Calculated properties

Calculations on t-Hf0.75Zr0.25O2:Mg (P42/nmc) with 3.12% Mg on the cation sublattice and 1.56% charge-compensating V_O on the O sublattice (fully relaxed, single Hf23Zr8MgO63 SQS) with r²SCAN (remark: the same calculation in r2SCAN+rVV10 missed its lab check) yield an energy difference from the polar Pca2_1 phase, E − E(Pca2_1) of 50.3 meV per formula unit.
With r²SCAN, we obtain for Y/H co-substituted tetragonal Hf0.5Zr0.5O2 of space group P42/nmc, with Y on 6.25% of cation sites and H on 3.12% of anion sites (fully relaxed, single Hf15Zr15Y2O62H2 SQS) (remark: the same calculation in r2SCAN+rVV10 missed its lab check; the tetragonal cell has distorted in this method) an energy difference from the polar Pca2_1 phase, E − E(Pca2_1) of 41.5 meV per formula unit.